scacchite (MnCl2) was studied in HSE06 hybrid DFT (remark: not the ground state; doubtful: the step to a band edge, which was taken from another method's bands, may not hold here), where its theoretical band gap equals 4.5 eV.
a (11-20)-oriented rhombohedral ordered In0.5Al0.5N surface [R3m, #160] (film thickness 5.0 Å) was studied in PBEsol+D3, where its theoretical band gap equals 0.4 eV. In experiments on In0.5Al0.5N (alloy, wurtzite, P63mc), the optical gap is 2.56 eV (film, sputtered on sapphire, degenerate n-type 10^20-10^21 cm-3, Burstein-Moss shifted).
Within r2SCAN+D4, the (110) surface of NaBi [P4/mmm] (9.6 Å film) is found to have a theoretical band gap of 0.0 eV. As measured, bulk NaBi (L1_0, P4/mmm) has a band gap of 0 eV (a metal, no gap).
a (11-20)-oriented rhombohedral ordered ZnS0.5Se0.5 surface [R3m, #160] (film thickness 3.9 Å) was studied in DFT-LDA, where its theoretical band gap equals 2.7 eV.